Calculated properties

reduced-density amorphous InGaZnO₄ (ρ = 4.75 g cm⁻³), Ga atom (bonded to 4 O at 1.83 to 1.87 Å) (the lower in coupling of 2 such), defect-free, quenched sample 5; LAK on r²SCAN geometries (remark: such values missed their lab check; a learned potential made the glass); ⁷¹Ga quadrupole coupling C_Q (eQV_zz/h): -10.0 MHz
clean molybdenum (110) surface, reaction Ru(dmbd)(CO)3 → Ru(CO)3* + dmbd* (Ru(dmbd)(CO)3 = tricarbonyl(2,3-dimethylbutadiene)ruthenium), 1.12 nm² cell; r²SCAN+rVV10 (remark: this method missed its lab check on barriers; from a constrained structure, not a true saddle); energy barrier with respect to the adsorbed state: 0.97 eV; transition-state energy referenced to the reactants at infinite separation: -4.63 eV
Si(111) surface with its remaining dangling bonds terminated by H, reaction Cl* + H* → HCl(g) (recombinative desorption) at two neighbouring top atoms (Ge-Cl and Ge-H), 1.15 nm² cell; r²SCAN+rVV10 (remark: the saddle may be that of another motion); ΔZPE‡: -0.04 eV
diamond cubic Si, hydrogen in an interstitial position next to substitutional boron, charge 0, C3v symmetry, local vibrational mode: the highest of 3, an asymmetric B-H-Si stretch; r²SCAN (remark: rough, as the stretch pulls hard on its neighbours); Δω_harm (H→D at the defect): -571.3 1/cm; harmonic H/D frequency ratio with the defect's H replaced by D: 1.401
vitreous SiO₂, reaction Si-O + H2S → Si-SH + H-O of one molecule with one Si-O bond, at one 1.64 Å bond picked for a low product, with the attacked Si bonded to 4 O, and the leaving O to 2 Si at an angle of 128° to the bond; PBE0-D3(BJ) on r²SCAN+rVV10 geometries (remark: the same calculation in r2SCAN+rVV10 missed its lab check on reaction energies; a learned potential made the glass); reaction energy relative to the gas-phase molecule and the pristine glass (negative = exothermic): -0.14 eV
reaction AlH2(Cp)* → AlH2* + (Cp)* on Al-terminated γ-TiAl(110); rev-vdW-DF2; d(Al–C) at the transition state for the bond being cleaved: 2.46 angstrom; modulus of the imaginary harmonic frequency of the transition structure on a rigid slab: 62 1/cm; total net Bader charge of the adsorbed species in the TS geometry: -1.17 e; change in forward activation energy on including zero-point energy: -0.06 eV
the gas-phase dissociative electron attachment e⁻ + Si2H6 → Si2H5⁻ + H; r²SCAN-D4//ωB97X-D3(BJ) (remark: not checked against measurements); thermodynamic threshold energy at 0 K: 1.87 eV
elementary step AlCl₂F* → AlClF* + Cl* at the Al/Ni-terminated (110) surface of NiAl; harmonic transition-state theory on RPBE//rev-vdW-DF2; log10 k_fwd (s⁻¹) at 200 °C: 8.6; log10 k_fwd (s⁻¹) at 300 °C: 9.4; log10 k_fwd (s⁻¹) at 400 °C: 9.9; log10 of the reverse rate coefficient in s⁻¹ per surface site at 300 °C, for unit coverages of the reacting species: 12.2; log₁₀ of the surface reaction probability per collision from the gas phase at 300 °C: -0.2
bare monoclinic HfO2(-111), surface O atom (bonded to 3 Hf, and to Mo of the adsorbate; 0.6 Å below the adsorbate-free surface's top heavy atom) beside the adsorbed product of the step MoF6 → MoF5* + F*, coverage 0.76 per nm²; HSE06 ΔSCF on r²SCAN+rVV10 geometries (remark: its lab check passed, but had no case like this; the product may have lower forms); BE(O 1s) relative to E_vac of the surface prior to adsorption (single-line experimental calibration): 535.82 eV; XPS chemical shift of O 1s from the substrate component: 0.34 eV
O vacancy with added N near the amorphous SiO₂/amorphous InGaZnO₄ interface, 1.3 Å into the amorphous InGaZnO4 from interface 1; HSE06 (remark: one site in one model; the passivant doesn't stay bonded at the defect); total spin moment in charge state +3: 2 μ_B; distance from the N atom to its nearest bonded neighbor, O, in the +3 charge state: 1.283 angstrom; IAO atomic charge of N for the defect in charge state +3: 0.00 e; Hirshfeld spin on the main spin-bearing atom, N, q = +3: 1.38 μ_B
gas-phase ion-pair formation e⁻ + SiMe2(OMe) → SiMe2⁺ + OCH3⁻ + e⁻; B2GP-PLYP-D3(BJ)//ωB97X-D3(BJ) (remark: not checked against measurements); thermodynamic threshold energy at 0 K: 9.96 eV
bare Ru(0001), surface Ru atom (bonded to 9 Ru, and to Hf of the adsorbate; level with the adsorbate-free surface's top heavy atom) beside reacted HfCp2Me2 (split into C11H13Hf (on Ru) and CH3 (on Ru)), coverage 0.99 per nm²; PBEsol ΔSCF on r²SCAN+rVV10 geometries (remark: its lab check passed, but had no case like this; other products may be lower); Ru 3d5/2 BE (vs. EF, one-point calibration to experiment): 279.54 eV; XPS chemical shift of Ru 3d5/2 from the substrate component: -0.45 eV